At the DFT-PBE level, TaMoC2 (P4/mmm) shows a bulk modulus B$_0$ of 333 GPa.
According to PET-OMat-S (machine-learned potential), TiSiC2 (R3m) has a bulk modulus B$_0$ of 172 GPa.
At the rev-vdW-DF2 level, ordered Hf$_{0.5}$Zr$_{0.5}$S$_2$ (P3m1) shows a bulk modulus B$_0$ of 37 GPa.
According to SevenNet-l3i5 (machine-learned potential), Sn$_2$NaAsBr$_2$ (P$\bar{6}$m2) has a bulk modulus B$_0$ of 27 GPa.